crystal, symmetry, case, method, remark, result
trigonal ZnCd₂S₂Se, "P3m1, #156", -, DFT (LDA), -, calculated E_g (direct) 0.463 eV
Ni3Sn2, Pnma, +2% biaxial strain in the (001) plane, PET-MAD-S 1.6 (machine-learned potential), -, strain energy 8.428 meV/atom; mean biaxial stress (tension positive) 4.348 GPa
monoclinic Cu₃Ni₂, "C2/m, #12", "ε_biax = +2% in the (001) plane, all other strains zero", DFT-PBE, -, strain energy 9.401 meV/atom; mean biaxial stress (tension positive) 6.658 GPa
orthorhombic Zr₂LaKO₆, "Pmma, #51", -, DFT-PBE, -, volume per atom 14.2 A^3/atom
orthorhombic NbBiLi₂O₆, "Amm2, #38", uniaxially strained by -1.5% along [010], B3LYP, -, calculated E_g 2.06 eV
cubic AlMn₃Co₄, "Im3̄m, #229", -, DFT-PBEsol, without LO-TO splitting, highest Γ-point phonon frequency 387 cm⁻¹
monoclinic PbZnO₃, "C2/m, #12", -, PBE+D3(BJ), -, calculated density 7.635 g/cm^3; nearest-neighbor distance averaged over all atoms 2.042 Å; lattice constant a 15.59 Å; length of lattice vector b 3.395 Å; lattice parameter c 5.477 Å; lattice angle β of the conventional cell 105.8 °
LiNbO3-type ZnSnO3, R3c, +2% uniaxial strain along [11-20], DFT-PBEsol, -, mean transverse normal strain -0.650 %
monoclinic Ga₂Al₂P₃As, "Pm, #6", at 1.5 GPa, GLLB-SC, -, m_e* 0.31 m₀
hexagonal WTaS₂Se₂, "P6̄m2, #187", "uniaxial [112̄0] strain of +1.6%, laterally clamped", PBE+D3(BJ), -, nearest-neighbor distance averaged over all atoms 2.501 Å; minimum distance from S to its nearest neighbors 2.436 Å; maximum distance from S to its first-shell neighbors 2.448 Å
monoclinic MoNb₂ZrN₄, "P2/m, #10", uniaxially strained by +1.6% along [010], DFT-PBEsol, -, volume per atom 10.8 A^3/atom
Pb3ZrSn2O9, P4/mmm, -, SevenNet-l3i5 (machine-learned potential), -, lowest Γ-point phonon frequency excluding acoustic modes (imaginary reported as negative) -113.9 cm⁻¹
monoclinic PdAgCo₂, "P2/m, #10", FM ordering, DFT-PBE, -, total magnetic moment per atom 0.96 μB per atom
Li2GaAlO4, C2/m, "+3% biaxial strain in the (010) plane, other dimensions held", DFT-PBEsol, -, hole effective mass (harmonic mean over directions) 1.148 m₀; strain energy 14.01 meV/atom; mean biaxial stress (tension positive) 8.768 GPa
monoclinic Al₄Ni₃Pt, "Pm, #6", -, DFT-PBEsol, -, N(E) within ~0.2 eV of E_F 0.353 states/eV per atom
orthorhombic CuCoTa, "Cmcm, #63", +1.5% [001]/[010] shear strain, DFT-PBEsol, -, calculated E_g 0.00 eV